DFT results

1. hydrogenated amorphous silicon carbonitride (SiCN:H) with 39% H (modelled as Si36N22C28H54), reaction Si-H + NH3 → Si-NH2 + H2 of one molecule with one Si-H bond, at one 1.47 Å bond picked as typical, with the attacked Si bonded to 1 H and 3 N, and the leaving H to 1 Si: rev-vdW-DF2 on r2SCAN+rVV10 geometries (remark: not checked against measurements; the glass is a bond-switching model) energy of the molecule beside the bond before it reacts (relative to the free gas and the empty glass) -0.45 eV
2. a-SiC:H with 42 at.% H (modeled as Si₄₀C₄₄H₆₀), reaction Si-C + NH3 → Si-NH2 + H-C of one molecule with one Si-C bond, attack at Si in 4-fold C coordination, breaking a typical 1.91 Å bond to C, which has 1 H and 3 Si nearest neighbors and bond angles of 107°, 111° and 115° with that bond: r2SCAN+rVV10 (remark: not checked against measurements; the glass is a bond-switching model) energy of the molecule beside the bond before it reacts (relative to the free gas and the empty glass) 1.88 eV
3. densified a-SiO₂, reaction Si-O + H2O → Si-OH + H-O of one molecule with one Si-O bond, single 1.65 Å bond picked for low TS energy, attacked Si 4-fold coordinated by O, leaving O 2-fold coordinated by Si, bond angle at that O 123°: r2SCAN+rVV10 (remark: not checked against measurements; the glass is a bond-switching model) energy of the molecule beside the bond before it reacts (relative to the free gas and the empty glass) -0.50 eV
4. BPSG oxide with atomic ratios B/Si = 3/14 and P/Si = 2/14 (simulation cell Si₂₈B₆P₄O₇₅), reaction P=O + HF → P(F)-OH of one molecule with one P=O bond, at one 1.45 Å bond picked as typical, with the attacked P bonded to O at 1.45, O at 1.57, O at 1.57 and O at 1.58 Å, and the double bond's O to P at 1.45 Å, the 1st of 2 such: r2SCAN+rVV10 (remark: not checked against measurements; the glass is a bond-switching model) energy of the molecule beside the bond before it reacts (relative to the free gas and the empty glass) -0.70 eV
5. porous organosilicate glass (SiCOH) with two methyl groups to three Si (modelled as Si27C18O45H54), reaction Si-CH3 + HCl → Si-Cl + CH4 of one molecule with one Si-CH3 bond, at one 1.84 Å bond picked for a low transition state, with the attacked Si bonded to O at 1.61, O at 1.63, O at 1.63 and C at 1.84 Å, and the leaving C to 3 H and 1 Si at angles of 111°, 111° and 112° to the bond: PBE0-D3(BJ) on r2SCAN+rVV10 geometries (remark: not checked against measurements; the glass is a bond-switching model) energy of the molecule beside the bond before it reacts (relative to the free gas and the empty glass) -0.43 eV
6. organosilicate glass (SiCOH) with one methyl group to each Si (modelled as Si22C22O33H66), reaction Si-O + HCl → Si-Cl + H-O of one molecule with one Si-O bond, at one 1.63 Å bond picked as typical, with the attacked Si bonded to 3 O and 1 C, and the leaving O to 2 Si at an angle of 145° to the bond: PBE0-D3(BJ) on r2SCAN+rVV10 geometries (remark: not checked against measurements; the glass is a bond-switching model) energy of the molecule beside the bond before it reacts (relative to the free gas and the empty glass) -0.48 eV
7. amorphous silicon oxycarbide with 9% C and no H (modelled as Si42C10O64), reaction Si-C + NH3 → Si-NH2 + H-C of one molecule with one Si-C bond, at one 1.89 Å bond picked as typical, with the attacked Si bonded to 2 O and 2 C, and the leaving C to 4 Si at angles of 84°, 103° and 112° to the bond: PBE0-D3(BJ) on r2SCAN+rVV10 geometries (remark: not checked against measurements; the glass is a bond-switching model; other bonds change too) energy of the molecule beside the bond before it reacts (relative to the free gas and the empty glass) 0.47 eV
8. phosphosilicate glass (PSG) with P:Si = 1:8 (Si₃₂P₄O₇₄ model), reaction P=O + HF → P(F)-OH of one molecule with one P=O bond, at one 1.45 Å P=O bond of the attacked PO4 unit, selected for low transition-state energy, the doubly bonded O bound to 1 P: PBE0-D3(BJ) on r2SCAN+rVV10 geometries (remark: not checked against measurements; the glass is a bond-switching model) energy of the molecule beside the bond before it reacts (relative to the free gas and the empty glass) -0.47 eV
9. amorphous HfSiO4, reaction Si-O + H2 → Si-H + H-O of one molecule with one Si-O bond, at one 1.62 Å bond picked as typical, with the attacked Si bonded to 4 O, and the leaving O to 2 Si at an angle of 133° to the bond: PBE0-D3(BJ) on r2SCAN+rVV10 geometries (remark: not checked against measurements; a learned potential made the glass; the search is unsure in glasses with a metal) energy of the molecule beside the bond before it reacts (relative to the free gas and the empty glass) -0.11 eV
10. organosilicate glass (SiCOH) with 25% of the bridging O atoms replaced by CH₂ (Si₃₂C₁₆O₄₈H₃₂ supercell), reaction Si-O + H2O → Si-OH + H-O of one molecule with one Si-O bond, at a typical Si–O–Si linkage of 145°, breaking bond 1.63 Å, target Si bonded to 2 O and 2 C, leaving O to 2 Si: rev-vdW-DF2 on r2SCAN+rVV10 geometries (remark: not checked against measurements; the glass is a bond-switching model) energy of the molecule beside the bond before it reacts (relative to the free gas and the empty glass) -0.52 eV
11. amorphous SiO2 with one OH group to six Si (modelled as Si36O75H6), reaction Si-O + NH3 → Si-NH2 + H-O of one molecule with one Si-O bond, at one 1.63 Å bond picked for a low transition state, with the attacked Si bonded to 4 O, and the leaving O to 2 Si at an angle of 138° to the bond: r2SCAN+rVV10 (remark: not checked against measurements; the glass is a bond-switching model) energy of the molecule beside the bond before it reacts (relative to the free gas and the empty glass) -0.54 eV
12. Si₂₈B₂₄N₅₄C₈H₁₀ model of amorphous SiBCN with 8 at.% hydrogen, reaction B-N + H2 → B-H + H-N of one molecule with one B-N bond, one bond picked for low E_TS, r = 1.46 Å, attacked B coordination: 1 N + 2 C, leaving N coordination: 1 B + 2 Si at 98°/130° to the bond: r2SCAN+rVV10 (remark: not checked against measurements; the glass is a bond-switching model; this glass's gap and easiest reactions may be those of defects) energy of the molecule beside the bond before it reacts (relative to the free gas and the empty glass) -0.16 eV